DFT results

* AgS (space group F-43m): DFT (PBEsol) density 5.343 g/cm³, average nearest-neighbor distance 2.417 Å, a-axis length 5.582 Å, average S-site bond length (4 nearest neighbors) 2.417 Å